Computed values

Compound & Symmetry & Case & Method & Result \\
\hline
tetragonal Ag₂AsS₄Zn & No. 121 & - & PBEsol & E_f -0.2 eV/atom \\
tetragonal HfMoNiSi₂ & No. 119 & - & r²SCAN+SOC & DOS within ~0.2 eV of EF 0.614 states/eV per atom \\
hexagonal MnPbTi & No. 194 & - & PBEsol+DMFT & maximum long-time d-shell magnetic moment in the paramagnetic phase 3.216 Bohr magnetons; largest equal-time local magnetic moment of any d shell 3.426 Bohr magnetons \\
rhombohedral Br₂CaZn & No. 166 & keeping the CaHgBr₂ lattice & DSH & theoretical minimum direct band gap 4.238 eV \\